DFT results

[r2SCAN] monoclinic Fe2CoPt8 [C2/m]: magnetic polarization J = 0.84 T, spin polarization at the Fermi level = -39 %